Calculated properties

We ran PBE0@PBE on rhombohedral ordered Sn0.5Ge0.5S0.5Se0.5 (R3m) and found that its calculated energy band gap is 0.86 eV.
When R8 silicon is calculated with GGA-PBE, the energy with respect to the hexagonal diamond structure is 148.2 meV per atom.
We ran HSE on Mg2BVO6 (R3) and found that its calculated energy band gap is 4.46 eV.
We ran GGA-PBE on GaAlAs2 (P3m1) (-2.4% biaxial strain in the (0001) plane) and found that its V/N is 23.1 Å³ per atom.